First-principles data

- TaWS$_{8}$ in P422: GGA-PBE volume 18.8 Å³/atom
- Pd$_{3}$Ni$_{5}$Si$_{8}$ in Cm: DFT-LDA volume 12.6 Å³/atom